Computed values

crystal; space group; case; method; long-time d-shell moment in the paramagnet (maximum over sites) [Bohr magnetons]; largest instantaneous d-shell magnetic moment [Bohr magnetons]
AlB2-type magnesium diboride; No. 191; Mg-site Nb (Nb_Mg), 12.5% Nb; PBEsol+DMFT; 0.241; 1.705